Computed values

With optB88-vdW, we obtain for Sr$_2$Pd$_2$Al(100) in No. 43 (5.1 Å thick layer) a density of electronic states g(E) within roughly 0.2 eV on either side of the Fermi level of 0.630 states/eV per atom.

With TM, we obtain for AgAuPdSn in No. 156 a density of electronic states g(E) within roughly 0.2 eV on either side of the Fermi level of 0.332 states/eV per atom and a Fermi velocity averaged over the Fermi surface of 7.090 10⁵ m/s.

With HSE06 hybrid DFT, we obtain for Fe(111) in No. 225 (9.8 Å thick layer) a density of electronic states g(E) within roughly 0.2 eV on either side of the Fermi level of 0.490 states/eV per atom and a spin polarisation near the Fermi level of -56.23 %.

Calculations on TiMo$_2$Ga$_2$(100) in No. 127 (10.0 Å thick layer) with HSE06 hybrid DFT yield a density of electronic states g(E) within roughly 0.2 eV on either side of the Fermi level of 0.517 states/eV per atom.

Calculations on ZrV4Ru5 in P4/mmm with r2SCAN+D3(BJ) yield a density of electronic states g(E) within roughly 0.2 eV on either side of the Fermi level of 1.029 states/eV per atom.

With BEEF-vdW, we obtain for Pd$_2$NiTe$_2$ in No. 72 a density of electronic states g(E) within roughly 0.2 eV on either side of the Fermi level of 0.589 states/eV per atom.

Calculations on Y$_2$Zr$_2$N$_3$ in No. 12 with r2SCAN meta-GGA yield a density of electronic states g(E) within roughly 0.2 eV on either side of the Fermi level of 0.346 states/eV per atom.

With DFT-LDA, we obtain for CuAuSn(100) in No. 139 (4.1 Å thick layer) (remark: doubtful) a density of electronic states g(E) within roughly 0.2 eV on either side of the Fermi level of 0.419 states/eV per atom.

Calculations on Ba$_2$LuWO$_6$(110) in No. 225 (8.8 Å thick layer) with HSE06 hybrid DFT yield a density of electronic states g(E) within roughly 0.2 eV on either side of the Fermi level of 0.220 states/eV per atom.

Calculations on Zr$_5$Fe$_4$Co in No. 123 with DFT (PBEsol) yield a density of electronic states g(E) within roughly 0.2 eV on either side of the Fermi level of 0.676 states/eV per atom, a spin polarisation near the Fermi level of 33.04 %, a modulus of rigidity (Hill average) of 54.91 GPa, an isotropic Young's modulus in the Voigt–Reuss–Hill (VRH) scheme of 148.4 GPa, a C11 of 277.6 GPa and a C12 of 108.9 GPa.

With DFT (PBEsol), we obtain for a film with its surfaces parallel to the (001) planes of ScNbGe (roughly 7 angstroms thick, using the ordered phase's crystallographic axes, outermost scandium atoms replaced by lanthanum) a density of electronic states g(E) within roughly 0.2 eV on either side of the Fermi level of 0.948 states/eV per atom.

Calculations on ordered Mg$_{0.5}$Zn$_{0.5}$Hf$_2$ in No. 123 with r2SCAN meta-GGA yield a density of electronic states g(E) within roughly 0.2 eV on either side of the Fermi level of 0.653 states/eV per atom.

With DFT (PBEsol), we obtain for YNiCuSi$_2$(100) in No. 119 (7.9 Å thick layer) a density of electronic states g(E) within roughly 0.2 eV on either side of the Fermi level of 0.632 states/eV per atom.

Calculations on the (010) surface of PdNiTe in Pnma (5.6 Å film) with r2SCAN+rVV10 yield a density of electronic states g(E) within roughly 0.2 eV on either side of the Fermi level of 0.637 states/eV per atom.

Calculations on the (100) surface of Co2PtNi4 in Imm2 (6.3 Å film) with r2SCAN meta-GGA yield a density of electronic states g(E) within roughly 0.2 eV on either side of the Fermi level of 0.949 states/eV per atom, a spin polarisation near the Fermi level of -70.18 % and a maximum site-projected spin moment of 2.222 Bohr magnetons.

Calculations on CoCu$_3$ in No. 12 with DFT (PBEsol) yield a density of electronic states g(E) within roughly 0.2 eV on either side of the Fermi level of 0.843 states/eV per atom, a Fermi velocity averaged over the Fermi surface of 2.951 10⁵ m/s, a spin polarisation near the Fermi level of -57.18 %, a modulus of rigidity (Hill average) of 70.72 GPa, an isotropic Young's modulus in the Voigt–Reuss–Hill (VRH) scheme of 187.9 GPa and a maximum site-projected spin moment of 1.418 Bohr magnetons.

Calculations on the (11-20) surface of Ru2RhCoAl4 in R3m (10.4 Å film) with r2SCAN meta-GGA yield a density of electronic states g(E) within roughly 0.2 eV on either side of the Fermi level of 0.517 states/eV per atom.

With r2SCAN meta-GGA, we obtain for Hf$_2$FeIn(110) in No. 123 (6.4 Å thick layer) (remark: doubtful) a density of electronic states g(E) within roughly 0.2 eV on either side of the Fermi level of 0.876 states/eV per atom.

With DFT (PBEsol), we obtain for ScAu$_2$Zn$_2$Ga(11$\bar{2}$0) in No. 164 (6.7 Å thick layer) a density of electronic states g(E) within roughly 0.2 eV on either side of the Fermi level of 0.468 states/eV per atom.

With HSE06 hybrid DFT, we obtain for BaGa$_5$ in No. 191 a density of electronic states g(E) within roughly 0.2 eV on either side of the Fermi level of 0.414 states/eV per atom.

Calculations on RhCoP(101) in No. 129 (9.0 Å thick layer) with DFT-LDA yield a density of electronic states g(E) within roughly 0.2 eV on either side of the Fermi level of 1.080 states/eV per atom, a spin polarisation near the Fermi level of -15.05 % and a maximum site-projected spin moment of 0.704 Bohr magnetons.

Calculations on the (110) surface of MgRhNiIn in F-43m (4.4 Å film) with DFT-LDA yield a density of electronic states g(E) within roughly 0.2 eV on either side of the Fermi level of 0.611 states/eV per atom.

Calculations on the (001) surface of Ca4In2O in I41/amd (13.7 Å film) with r2SCAN+D3(BJ) yield a density of electronic states g(E) within roughly 0.2 eV on either side of the Fermi level of 0.677 states/eV per atom.

Calculations on Hf$_2$V$_2$C$_3$(001) in No. 12 (14.9 Å thick layer) with HISS yield a density of electronic states g(E) within roughly 0.2 eV on either side of the Fermi level of 0.140 states/eV per atom, a spin polarisation near the Fermi level of 50.39 % and a maximum site-projected spin moment of 1.351 Bohr magnetons.